G0W0@ωB97X-D3(BJ)//ωB97X-D3(BJ) predicts that gaseous HfMe (name: methylhafnium) (remark: not checked against measurements) has an ionization energy of occupied level 1, counted from the highest, degenerate levels grouped of 6.2 eV, an ionization energy of occupied level 2, counted from the highest, degenerate levels grouped of 6.4 eV, an ionization energy of occupied level 3, counted from the highest, degenerate levels grouped of 7.1 eV, an ionization energy of occupied level 4, counted from the highest, degenerate levels grouped of 10.3 eV, an ionization energy of occupied level 5, counted from the highest, degenerate levels grouped of 13.8 eV and an ionization energy of occupied level 6, counted from the highest, degenerate levels grouped of 21.6 eV.
G0W0@ωB97X-D3(BJ)//ωB97X-D3(BJ) gives gaseous MgH(OH) (name: hydrido(hydroxo)magnesium) an ionization energy of occupied level 1, counted from the highest, degenerate levels grouped of 10.7 eV.
G0W0@ωB97X-D3(BJ)//ωB97X-D3(BJ) predicts that gaseous TaCl(OEt) (name: chloro(ethoxo)tantalum) (remark: not checked against measurements; a ground state's spin is unsure; spin-contaminated) has an ionization energy of occupied level 1, counted from the highest, degenerate levels grouped of 7.1 eV, an ionization energy of occupied level 2, counted from the highest, degenerate levels grouped of 7.7 eV, an ionization energy of occupied level 3, counted from the highest, degenerate levels grouped of 7.8 eV, an ionization energy of occupied level 4, counted from the highest, degenerate levels grouped of 11.6 eV, an ionization energy of occupied level 5, counted from the highest, degenerate levels grouped of 12.1 eV and an ionization energy of occupied level 6, counted from the highest, degenerate levels grouped of 12.2 eV.
G0W0@ωB97X-D3(BJ)//ωB97X-D3(BJ) predicts that gaseous HfF4(CO) (name: carbonyltetrafluorohafnium) (remark: not checked against measurements) has an ionization energy of occupied level 1, counted from the highest, degenerate levels grouped of 14.8 eV, an ionization energy of occupied level 2, counted from the highest, degenerate levels grouped of 15.1 eV, an ionization energy of occupied level 3, counted from the highest, degenerate levels grouped of 15.8 eV, an ionization energy of occupied level 4, counted from the highest, degenerate levels grouped of 16.2 eV, an ionization energy of occupied level 5, counted from the highest, degenerate levels grouped of 17.0 eV and an ionization energy of occupied level 6, counted from the highest, degenerate levels grouped of 18.3 eV.
G0W0@ωB97X-D3(BJ)//ωB97X-D3(BJ) predicts that gaseous FeCpCl (name: chloro(cyclopentadienyl)iron) (remark: not checked against measurements) has an ionization energy of occupied level 1, counted from the highest, degenerate levels grouped of 8.7 eV, an ionization energy of occupied level 2, counted from the highest, degenerate levels grouped of 8.7 eV, an ionization energy of occupied level 3, counted from the highest, degenerate levels grouped of 9.7 eV, an ionization energy of occupied level 4, counted from the highest, degenerate levels grouped of 10.9 eV, an ionization energy of occupied level 5, counted from the highest, degenerate levels grouped of 11.2 eV and an ionization energy of occupied level 6, counted from the highest, degenerate levels grouped of 11.4 eV.
G0W0@ωB97X-D3(BJ)//ωB97X-D3(BJ) predicts that gaseous Co(NH2)2 (name: diamidocobalt) (remark: not checked against measurements) has an ionization energy of occupied level 1, counted from the highest, degenerate levels grouped of 8.4 eV, an ionization energy of occupied level 2, counted from the highest, degenerate levels grouped of 8.7 eV, an ionization energy of occupied level 3, counted from the highest, degenerate levels grouped of 9.4 eV, an ionization energy of occupied level 4, counted from the highest, degenerate levels grouped of 9.5 eV, an ionization energy of occupied level 5, counted from the highest, degenerate levels grouped of 9.5 eV and an ionization energy of occupied level 6, counted from the highest, degenerate levels grouped of 9.9 eV.
G0W0@ωB97X-D3(BJ)//ωB97X-D3(BJ) gives gaseous RhCp(thf) (name: (cyclopentadienyl)(tetrahydrofuran)rhodium) (remark: not checked against measurements) an ionization energy of occupied level 1, counted from the highest, degenerate levels grouped of 6.0 eV, an ionization energy of occupied level 2, counted from the highest, degenerate levels grouped of 6.1 eV, an ionization energy of occupied level 3, counted from the highest, degenerate levels grouped of 6.8 eV, an ionization energy of occupied level 4, counted from the highest, degenerate levels grouped of 7.2 eV, an ionization energy of occupied level 5, counted from the highest, degenerate levels grouped of 7.7 eV and an ionization energy of occupied level 6, counted from the highest, degenerate levels grouped of 7.8 eV.
G0W0@ωB97X-D3(BJ)//ωB97X-D3(BJ) predicts that gaseous Sn(iPr)(NMe2)3 (name: tris(dimethylamido)(isopropyl)tin) has an ionization energy of occupied level 1, counted from the highest, degenerate levels grouped of 7.8 eV.
G0W0@ωB97X-D3(BJ)//ωB97X-D3(BJ) predicts that gaseous SnMe(OMe) (name: methoxo(methyl)tin) has an ionization energy of occupied level 1, counted from the highest, degenerate levels grouped of 8.5 eV.
G0W0@ωB97X-D3(BJ)//ωB97X-D3(BJ) predicts that gaseous TaMeCl (name: chloro(methyl)tantalum) (remark: not checked against measurements; a ground state's spin is unsure) has an ionization energy of occupied level 1, counted from the highest, degenerate levels grouped of 7.3 eV, an ionization energy of occupied level 2, counted from the highest, degenerate levels grouped of 8.4 eV, an ionization energy of occupied level 3, counted from the highest, degenerate levels grouped of 10.4 eV, an ionization energy of occupied level 4, counted from the highest, degenerate levels grouped of 12.0 eV, an ionization energy of occupied level 5, counted from the highest, degenerate levels grouped of 13.1 eV and an ionization energy of occupied level 6, counted from the highest, degenerate levels grouped of 14.2 eV.
G0W0@ωB97X-D3(BJ)//ωB97X-D3(BJ) gives gaseous YI (name: yttrium monoiodide) (remark: not checked against measurements) an ionization energy of occupied level 1, counted from the highest, degenerate levels grouped of 6.4 eV, an ionization energy of occupied level 2, counted from the highest, degenerate levels grouped of 9.9 eV, an ionization energy of occupied level 3, counted from the highest, degenerate levels grouped of 10.6 eV, an ionization energy of occupied level 4, counted from the highest, degenerate levels grouped of 20.4 eV and an ionization energy of occupied level 5, counted from the highest, degenerate levels grouped of 34.0 eV.
G0W0@ωB97X-D3(BJ)//ωB97X-D3(BJ) gives gaseous WCl3 (name: tungsten trichloride) (remark: not checked against measurements) an ionization energy of occupied level 1, counted from the highest, degenerate levels grouped of 8.6 eV, an ionization energy of occupied level 2, counted from the highest, degenerate levels grouped of 9.6 eV, an ionization energy of occupied level 3, counted from the highest, degenerate levels grouped of 12.1 eV, an ionization energy of occupied level 4, counted from the highest, degenerate levels grouped of 12.5 eV, an ionization energy of occupied level 5, counted from the highest, degenerate levels grouped of 12.7 eV and an ionization energy of occupied level 6, counted from the highest, degenerate levels grouped of 13.2 eV.
G0W0@ωB97X-D3(BJ)//ωB97X-D3(BJ) predicts that gaseous BaH2 (name: barium dihydride) has an ionization energy of occupied level 1, counted from the highest, degenerate levels grouped of 7.1 eV.
G0W0@ωB97X-D3(BJ)//ωB97X-D3(BJ) gives gaseous V(OMe)3 (name: trimethoxovanadium) (remark: not checked against measurements) an ionization energy of occupied level 1, counted from the highest, degenerate levels grouped of 7.8 eV, an ionization energy of occupied level 2, counted from the highest, degenerate levels grouped of 8.3 eV, an ionization energy of occupied level 3, counted from the highest, degenerate levels grouped of 9.8 eV, an ionization energy of occupied level 4, counted from the highest, degenerate levels grouped of 10.4 eV, an ionization energy of occupied level 5, counted from the highest, degenerate levels grouped of 10.7 eV and an ionization energy of occupied level 6, counted from the highest, degenerate levels grouped of 11.0 eV.
G0W0@ωB97X-D3(BJ)//ωB97X-D3(BJ) gives gaseous Sn(NMe2)4 (name: tetrakis(dimethylamido)tin (TDMASn)) an ionization energy of occupied level 1, counted from the highest, degenerate levels grouped of 7.9 eV.
G0W0@ωB97X-D3(BJ)//ωB97X-D3(BJ) predicts that gaseous SbO2 (name: antimony dioxide) (remark: not checked against measurements) has an ionization energy of occupied level 1, counted from the highest, degenerate levels grouped of 10.6 eV, an ionization energy of occupied level 2, counted from the highest, degenerate levels grouped of 11.2 eV, an ionization energy of occupied level 3, counted from the highest, degenerate levels grouped of 11.7 eV, an ionization energy of occupied level 4, counted from the highest, degenerate levels grouped of 11.8 eV, an ionization energy of occupied level 5, counted from the highest, degenerate levels grouped of 12.7 eV and an ionization energy of occupied level 6, counted from the highest, degenerate levels grouped of 13.3 eV.